{"compound": "TiMo5Ge2", "space_group": "P-4m2", "system": "at 12 GPa", "method": "HSE", "density of states within about 0.2 eV of the Fermi energy [states/eV per atom]": 0.337}